At the r²SCAN+rVV10 level, Bi2Se4Cl7 (P-1) shows a mean net atomic charge of Bi from Bader analysis of 1.75 e, a mean net atomic charge of Se from Bader analysis of 0.19 e and a mean net atomic charge of Cl from Bader analysis of -0.61 e. According to r2SCAN, Al2RhSc6 (P-62m) has a mean net atomic charge of Sc from Bader analysis of 1.28 e, a mean net atomic charge of Rh from Bader analysis of -3.16 e and a mean net atomic charge of Al from Bader analysis of -2.26 e. According to r²SCAN+rVV10, C8H10O5 (P2_1) has a mean net atomic charge of C from Bader analysis of 0.48 e, a mean net atomic charge of H from Bader analysis of 0.19 e and a mean net atomic charge of O from Bader analysis of -1.14 e. At the r2SCAN level, IrRh3Na4S8 (R-3m) shows a mean net atomic charge of Na from Bader analysis of 0.86 e, a mean net atomic charge of Rh from Bader analysis of 0.61 e, a mean net atomic charge of Ir from Bader analysis of 0.60 e and a mean net atomic charge of S from Bader analysis of -0.73 e. According to r2SCAN, GaMgKF6 (Imma) has a mean net atomic charge of K from Bader analysis of 0.94 e, a mean net atomic charge of Mg from Bader analysis of 1.79 e, a mean net atomic charge of Ga from Bader analysis of 2.21 e and a mean net atomic charge of F from Bader analysis of -0.82 e. At the r²SCAN+rVV10 level, C7H8N2S (P2_1/c) shows a mean net atomic charge of C from Bader analysis of 0.16 e, a mean net atomic charge of H from Bader analysis of 0.21 e, a mean net atomic charge of N from Bader analysis of -1.32 e and a mean net atomic charge of S from Bader analysis of -0.16 e. According to r2SCAN, CrZn7 (Fm-3m) has a mean net atomic charge of Cr from Bader analysis of 0.55 e and a mean net atomic charge of Zn from Bader analysis of -0.08 e. At the r2SCAN level, InCd3La4 (R-3m) shows a mean net atomic charge of La from Bader analysis of 1.17 e, a mean net atomic charge of Cd from Bader analysis of -1.09 e and a mean net atomic charge of In from Bader analysis of -1.39 e. At the r2SCAN level, RhV2Nb3 (Cmmm) shows a mean net atomic charge of Nb from Bader analysis of 0.31 e, a mean net atomic charge of V from Bader analysis of 0.25 e and a mean net atomic charge of Rh from Bader analysis of -1.44 e. At the r²SCAN+rVV10 level, BiCsGeTe3 (P2_1/m) shows a mean net atomic charge of Cs from Bader analysis of 0.77 e, a mean net atomic charge of Bi from Bader analysis of 0.87 e, a mean net atomic charge of Ge from Bader analysis of 0.33 e and a mean net atomic charge of Te from Bader analysis of -0.66 e. According to r²SCAN+rVV10, C20H36N2O4 (P-1) has a mean net atomic charge of C from Bader analysis of 0.29 e, a mean net atomic charge of H from Bader analysis of 0.05 e, a mean net atomic charge of O from Bader analysis of -1.25 e and a mean net atomic charge of N from Bader analysis of -1.31 e. At the r²SCAN+rVV10 level, InCdKBr6 (P-31c) shows a mean net atomic charge of K from Bader analysis of 0.86 e, a mean net atomic charge of Cd from Bader analysis of 1.10 e, a mean net atomic charge of In from Bader analysis of 1.55 e and a mean net atomic charge of Br from Bader analysis of -0.58 e. According to r2SCAN, ZnNi4Co (P4/mmm) has a mean net atomic charge of Co from Bader analysis of 0.16 e, a mean net atomic charge of Ni from Bader analysis of -0.10 e and a mean net atomic charge of Zn from Bader analysis of 0.22 e. At the r²SCAN+rVV10 level, K2Sn2S3 (I213) shows a mean net atomic charge of K from Bader analysis of 0.82 e, a mean net atomic charge of Sn from Bader analysis of 0.94 e and a mean net atomic charge of S from Bader analysis of -1.17 e. At the r2SCAN level, PtIr3Ge4 (Pm) shows a mean net atomic charge of Ir from Bader analysis of -0.62 e, a mean net atomic charge of Pt from Bader analysis of -0.63 e and a mean net atomic charge of Ge from Bader analysis of 0.62 e. According to r²SCAN+rVV10, Rb2AsCl3F2 (P-1) has a mean net atomic charge of Rb from Bader analysis of 0.88 e, a mean net atomic charge of As from Bader analysis of 1.75 e, a mean net atomic charge of Cl from Bader analysis of -0.68 e and a mean net atomic charge of F from Bader analysis of -0.73 e.